When an O atom (bonded to 1 In, 1 Ga and 2 Zn; 3.54 Å from the defect) at an O vacancy holding two H (charge +2; as one H on metal and a hydroxyl; the missing O was bonded to 2 In and 2 Zn; nearest metals Zn at 1.8 Å, In at 2.1 Å, In at 2.4 Å, Zn at 3.0 Å and Ga at 3.4 Å) in In-Ga-Zn oxide (amorphous, 1:1:2 metal atomic ratio) is calculated with LAK on r²SCAN geometries (remark: such values missed their lab check; a learned potential made the glass; the sign means little, as η is near 1), the oxygen-17 quadrupolar coupling C_Q is 3.33 MHz.
We ran LAK on r²SCAN geometries on an O atom (bonded to 4 In; 3.58 Å from the defect) at interstitial H (charge -1; as a hydroxyl; nearest metals In at 2.6 Å, In at 2.7 Å, In at 2.8 Å, In at 2.9 Å and In at 3.0 Å) in a-In2O3 (remark: such values missed their lab check; a learned potential made the glass; metals trap two of the electrons, and in HSE06 such forms are almost never as stable as charge +1; includes a lasting rearrangement of the glass) and found that its oxygen-17 quadrupolar coupling C_Q is 1.66 MHz.
We ran LAK on r²SCAN geometries on an O atom (bonded to 3 In and 1 Ga; 3.08 Å from the defect) at interstitial H (charge -1; as a hydroxyl; nearest metals Zn at 2.4 Å, Zn at 2.4 Å, Ga at 2.5 Å, In at 2.9 Å and Ga at 2.9 Å) in underdense amorphous InGaZnO4 of density 5.53 g/cm³ (remark: such values missed their lab check; a learned potential made the glass; metals trap two of the electrons, and in HSE06 such forms are almost never as stable as charge +1; includes a lasting rearrangement of the glass) and found that its oxygen-17 quadrupolar coupling C_Q is -2.05 MHz.
We ran DFT-r2SCAN on an O atom (bonded to 1 Ga and 3 Zn; 2.94 Å from the defect) at an O vacancy holding two H (charge 0; as two H on metals; the missing O was bonded to 1 Ga and 2 Zn; nearest metals Zn at 1.8 Å, Zn at 1.9 Å, Ga at 2.4 Å, Zn at 3.3 Å and Ga at 3.3 Å) in In-Ga-Zn oxide (amorphous, 1:1:4 metal atomic ratio) (remark: such values missed their lab check; a learned potential made the glass; the sign means little, as η is near 1) and found that its oxygen-17 quadrupolar coupling C_Q is -2.36 MHz and its EFG asymmetry parameter η is 0.97.
We ran DFT-r2SCAN on an O atom (bonded to 3 In and 1 Zn at 1.86 to 2.23 Å) in In-Ga-Zn oxide (amorphous, 5:1:3 metal atomic ratio) (non-defective cell, melt-quench realization 1) (remark: such values missed their lab check; a learned potential made the glass) and found that its oxygen-17 quadrupolar coupling C_Q is -1.71 MHz and its EFG asymmetry parameter η is 0.59.
When an O atom (bonded to 2 Ga and 2 Zn; 3.18 Å from the defect) at interstitial H (charge -1; as H on metal; nearest metals Zn at 1.6 Å, Ga at 1.8 Å, Zn at 2.8 Å, Zn at 2.9 Å and Ga at 2.9 Å) in In-Ga-Zn oxide (amorphous, 1:3:2 metal atomic ratio) is calculated with HSE06 on r²SCAN geometries (remark: such values missed their lab check; a learned potential made the glass; usually not the lowest form at this charge), the oxygen-17 quadrupolar coupling C_Q is -2.40 MHz.
When an O atom (bonded to 4 In; 2.89 Å from the defect) at interstitial H (charge -1; as a hydroxyl; nearest metals In at 2.6 Å, Ga at 2.7 Å, In at 2.7 Å, In at 2.7 Å and In at 2.8 Å) in In-Ga-Zn oxide (amorphous, 10:1:1 metal atomic ratio) is calculated with HSE06 on r²SCAN geometries (remark: such values missed their lab check; a learned potential made the glass; it may ionize in a larger cell; metals trap two of the electrons, and in HSE06 such forms are almost never as stable as charge +1; the sign means little, as η is near 1), the oxygen-17 quadrupolar coupling C_Q is 2.30 MHz.
We ran LAK on r²SCAN geometries on an O atom (bonded to 3 Ga; 2.54 Å from the defect) at an O vacancy holding one H (charge -1; as H on metal; the missing O was bonded to 2 Ga and 1 Zn; nearest metals Ga at 1.2 Å, Ga at 1.8 Å, Zn at 2.5 Å, Ga at 3.3 Å and Ga at 3.3 Å) in amorphous Ga-Zn mixed oxide with a molar Ga-to-Zn ratio of 5:1 (remark: such values missed their lab check; a learned potential made the glass; metals trap two of the electrons, and in HSE06 such forms are almost never as stable as charge +1) and found that its oxygen-17 quadrupolar coupling C_Q is 5.38 MHz.
We ran LAK on r²SCAN geometries on an O atom (bonded to 2 In and 2 Zn; 3.41 Å from the defect) at an O vacancy holding one H (charge +1; as H on metal; the missing O was bonded to 1 In and 3 Zn; nearest metals Zn at 1.9 Å, In at 1.9 Å, Zn at 2.1 Å, Zn at 2.6 Å and Zn at 3.3 Å) in amorphous In-Zn mixed oxide with a molar In-to-Zn ratio of 1:1 (remark: such values missed their lab check; a learned potential made the glass) and found that its oxygen-17 quadrupolar coupling C_Q is 1.29 MHz.
We ran LAK on r²SCAN geometries on an O atom (bonded to 2 In and 2 Ga; 3.37 Å from the defect) at an O vacancy (charge 0; the missing O was bonded to 1 In and 2 Ga; nearest metals Ga at 1.6 Å, In at 1.6 Å, Ga at 2.7 Å, Ga at 3.0 Å and In at 3.2 Å) in amorphous In-Ga mixed oxide with a molar In-to-Ga ratio of 1:1 (remark: such values missed their lab check; a learned potential made the glass) and found that its oxygen-17 quadrupolar coupling C_Q is 2.31 MHz.
We ran LAK on r²SCAN geometries on an O atom (bonded to 4 Ga; 3.89 Å from the defect) at an O vacancy (charge +2; the missing O was bonded to 2 In and 2 Ga; nearest metals Ga at 2.0 Å, In at 2.4 Å, In at 3.0 Å, Ga at 3.1 Å and In at 3.3 Å) in amorphous In-Ga mixed oxide with a molar In-to-Ga ratio of 1:5 (remark: such values missed their lab check; a learned potential made the glass; includes a lasting rearrangement of the glass; the sign means little, as η is near 1) and found that its oxygen-17 quadrupolar coupling C_Q is -1.94 MHz.
When an O atom (bonded to 1 In, 1 Ga and 2 Zn at 1.83 to 2.19 Å) in In-Ga-Zn oxide (amorphous, 2:1:1 metal atomic ratio) (non-defective cell, melt-quench realization 4) is calculated with LAK on r²SCAN geometries (remark: such values missed their lab check; a learned potential made the glass), the oxygen-17 quadrupolar coupling C_Q is -0.78 MHz.